Simulation summary

OH-terminated amorphous HfO₂ (6.7 OH nm⁻²), surface Hf atom (bonded to 6 O, and to N of the adsorbate; 3.2 Å below the adsorbate-free surface's top heavy atom) beside intact adsorbed tBuNH2, coverage 0.84 per nm² | r2SCAN on r2SCAN+rVV10 geometries (remark: one small patch, and a learned potential made the glass) | ground-state partial charge on Hf from Bader analysis 2.62 e | Hf Bader charge (core-hole state, incl. hole charge) 2.76 e